| formula | case | theory | remark | result |
|---|---|---|---|---|
| gas-phase reaction Ge(nBu)Cl3 → GeHCl3 + C4H8 | C4H8: 1-butene | ωB97M(2)//PBE0-D3(BJ) | not checked against measurements | heat of reaction at 298 K (ΔH, negative if exothermic) 137.8 kJ mol⁻¹ |
| gas-phase reaction Rh(iPr-amd)3 + H2 → RhH(iPr-amd)2 + HiPr-amd | iPr-amd: N,N'-diisopropylacetamidinato | PBE0-D3(BJ) | not checked against measurements | heat of reaction at 298 K (ΔH, negative if exothermic) 52.6 kJ mol⁻¹; reaction entropy ΔSr (298 K, 1 bar) 141 J/(mol K) |
| gas-phase abstraction Mo(PhEt)2 + H → Mo(cyclo[C(CHCH3)CHCHCHCHCH])(PhEt) + H2 | PhEt: ethylbenzene | PW6B95-D3(BJ)//ωB97X-D3(BJ) | the same calculation in ωB97M-V missed its lab check on transition metals' reaction enthalpies | heat of reaction ΔH at 298 K -73.7 kJ mol⁻¹ |
| formation of NiO(PF3)3 and N2 from Ni(PF3)3 and N2O by gas-phase O-atom transfer | - | PBE0-D3(BJ)//ωB97X-D3(BJ) (ωB97X-V for some structures) | the same calculation in ωB97M-V missed its lab check on transition metals' reaction enthalpies; a species has a lower, rearranged form; a species is a high-lying triplet, not what would really form | heat of reaction ΔH at 298 K -14.6 kJ mol⁻¹ |
| gas-phase formation of RhClF5 and SiH2ClF from RhF6 and SiH2Cl2 via ligand exchange | - | CCSD(T)//ωB97X-D3(BJ) | not checked against measurements | heat of reaction ΔH at 298 K -91.7 kJ mol⁻¹ |
| the gas-phase reaction WH6 + NH3 → WH5(NH2) + H2 | - | r2SCAN-D4//PBE0-D3(BJ) | not checked against measurements | heat of reaction at 298 K (ΔH, negative if exothermic) -113.3 kJ mol⁻¹ |
| gas-phase reaction AlH2(NHMe) → AlH3 + HN=CH2 | - | ωB97M(2)//PBE0-D3(BJ) | not checked against measurements | heat of reaction at 298 K (ΔH, negative if exothermic) 205.1 kJ mol⁻¹ |
| gas-phase reaction Y(NEtMe)3 + NH3 → Y(NH2)(NEtMe)2 + HNEtMe | - | CCSD(T)//PBE0-D3(BJ) | not checked against measurements | heat of reaction at 298 K (ΔH, negative if exothermic) 0.7 kJ mol⁻¹ |
| gas-phase reaction WCl5 + cyclo[OSiH2OSiH2OSiH2] → W(OSiH2OSiH2OSiH2Cl)Cl4 | second reactant: a molecular model of a siloxane ring of three Si; surface modeled: silica | ωB97M-V//ωB97X-D3(BJ) | not checked against measurements; the new group bends back onto the metal, which a surface may not allow; strong spin-orbit coupling is left out; the bond is only partly broken in the product | heat of reaction ΔH at 298 K -64.7 kJ mol⁻¹; ΔG of reaction at 100 °C and 1 bar -2.2 kJ mol⁻¹; ΔG of reaction at 200 °C and 1 bar 14.2 kJ mol⁻¹; ΔG of reaction at 300 °C and 1 bar 30.3 kJ mol⁻¹; ΔG of reaction at 400 °C and 1 bar 46.1 kJ mol⁻¹ |
| gas-phase reaction Si(OCH3)3(CH2CH2CH3) + cyclo[OSiH2OSiH2] → Si(OCH3)2(CH2CH2CH3)(OSiH2OSiH2OCH3) | second reactant: a molecular model of a siloxane ring of two Si; surface modeled: silica | ωB97M-V//ωB97X-D3(BJ) | not checked against measurements | heat of reaction ΔH at 298 K -161.2 kJ mol⁻¹; ΔG of reaction at 100 °C and 1 bar -100.9 kJ mol⁻¹; ΔG of reaction at 200 °C and 1 bar -83.4 kJ mol⁻¹; ΔG of reaction at 300 °C and 1 bar -65.8 kJ mol⁻¹; ΔG of reaction at 400 °C and 1 bar -48.2 kJ mol⁻¹ |
| gas-phase reaction AsH2(vinyl) → AsH3 + C2H2 | - | CCSD(T)//PBE0-D3(BJ) | not checked against measurements | heat of reaction at 298 K (ΔH, negative if exothermic) 139.8 kJ mol⁻¹ |
| gas-phase reaction PH2I → PH + HI | - | ωB97M-V//PBE0-D3(BJ) | not checked against measurements | heat of reaction at 298 K (ΔH, negative if exothermic) 245.8 kJ mol⁻¹; reaction Gibbs energy, ΔrG, at T = 298 K and p = 1 bar 208 kJ mol⁻¹; reaction Gibbs energy, ΔrG, at T = 500 K and p = 1 bar 182 kJ mol⁻¹; reaction Gibbs energy, ΔrG, at T = 700 K and p = 1 bar 156 kJ mol⁻¹ |
| gas-phase silylation Mo((CH3)3CN)2(N(CH3)2)2 + SiH4 → Mo((CH3)3CN)2(N(CH3)2)(SiH3) + HN(CH3)2 | - | ωB97M-V//ωB97X-D3(BJ) | not checked against measurements | heat of reaction ΔH at 298 K 23.0 kJ mol⁻¹; ΔG of reaction at 100 °C and 1 bar 11.4 kJ mol⁻¹; ΔG of reaction at 200 °C and 1 bar 7.8 kJ mol⁻¹; ΔG of reaction at 300 °C and 1 bar 4.0 kJ mol⁻¹; ΔG of reaction at 400 °C and 1 bar 0.3 kJ mol⁻¹ |
| gas-phase reaction SiH3CH2CHCH2 → CH2CHCH2 + SiH3 | - | r2SCAN-D4//PBE0-D3(BJ) | - | ΔH_rxn at 298 K 263.6 kJ mol⁻¹ |
| gas-phase reaction Si(CH3)3(OCH3) + B(OH)(OSiH3)2 → Si(CH3)3(OB(OSiH3)2) + CH3OH | second reactant: a molecular model of boron's hydroxyl; surface modeled: silica | r2SCAN-D4//ωB97X-D3(BJ) | not checked against measurements | heat of reaction ΔH at 298 K -9.5 kJ mol⁻¹ |
| gas-phase formation of W(CH3)Cl5 and Al(CH3)2Cl from WCl6 and Al(CH3)3 via ligand exchange | - | ωB97M-V//ωB97X-D3(BJ) | not checked against measurements | heat of reaction ΔH at 298 K -69.0 kJ mol⁻¹; ΔG of reaction at 100 °C and 1 bar -79.5 kJ mol⁻¹; ΔG of reaction at 200 °C and 1 bar -82.6 kJ mol⁻¹; ΔG of reaction at 300 °C and 1 bar -85.7 kJ mol⁻¹; ΔG of reaction at 400 °C and 1 bar -88.9 kJ mol⁻¹ |
| gas-phase reaction In(tBu)Cl2 → InHCl2 + Me2C=CH2 | - | r2SCAN-D4//PBE0-D3(BJ) | not checked against measurements | heat of reaction at 298 K (ΔH, negative if exothermic) 91.1 kJ mol⁻¹ |
| gas-phase reaction In(NEtMe)3 → In(NHMe)(NEtMe)2 + C2H4 | - | PBE0-D3(BJ) | not checked against measurements | heat of reaction at 298 K (ΔH, negative if exothermic) 93.0 kJ mol⁻¹; reaction entropy ΔSr (298 K, 1 bar) 175 J/(mol K) |
| addition channel of the gas-phase RuOF4 + H2O reaction leading to Ru(OH)2F4 | - | ωB97M-V//ωB97X-D3(BJ) | not checked against measurements; spin-contaminated | heat of reaction ΔH at 298 K 70.8 kJ mol⁻¹; ΔG of reaction at 100 °C and 1 bar 110.6 kJ mol⁻¹; ΔG of reaction at 200 °C and 1 bar 121.1 kJ mol⁻¹; ΔG of reaction at 300 °C and 1 bar 131.3 kJ mol⁻¹; ΔG of reaction at 400 °C and 1 bar 141.2 kJ mol⁻¹ |
| bimolecular gas-phase abstraction step H + Zn(C2H5)2 → Zn(C2H4)(C2H5) + H2 | - | CCSD(T)//ωB97X-D3(BJ) | - | heat of reaction ΔH at 298 K -45.1 kJ mol⁻¹ |
| gas-phase formation of Ti(C2H5)Cl3 and Al(C2H5)2Cl from TiCl4 and Al(C2H5)3 via ligand exchange | - | r2SCAN-D4//ωB97X-D3(BJ) | not checked against measurements | heat of reaction ΔH at 298 K -26.4 kJ mol⁻¹ |
| MoOCl3 + SiHCl3 → MoO(SiCl3)Cl2 + HCl (silylation, gas phase) | - | CCSD(T)//ωB97X-D3(BJ) | not checked against measurements | heat of reaction ΔH at 298 K 54.8 kJ mol⁻¹ |
| gas-phase reaction CH3N(CH3)CH2CH2NCH2 → CH3N(CH2)CH3 + CH2NCH2 | - | r2SCAN-D4//PBE0-D3(BJ) | not checked against measurements | ΔH_rxn at 298 K 240.2 kJ mol⁻¹ |
| gas-phase reaction GeH3(OtBu) → GeH2 + tBuOH | - | CCSD(T)//PBE0-D3(BJ) | not checked against measurements | heat of reaction at 298 K (ΔH, negative if exothermic) 166.4 kJ mol⁻¹ |